DFT results

Within HSE06, tetragonal SrCo2As2 in I4/mmm, #139 (remark: doubtful: it relaxed to a cell whose proportions differ from the given one's by over 8%) is found to have a lowest q = 0 optical phonon frequency ν_opt (minus sign if imaginary) of 125.9 cm-1.